r²SCAN gives ScRu2Ga2 in P4/mbm an absorption cross section per unit volume of a small sphere in water from 400 to 700 nm of 17 μm²/μm³ and an absorption cross section per unit volume of a small sphere in water from 700 to 1350 nm of 4.2 μm²/μm³.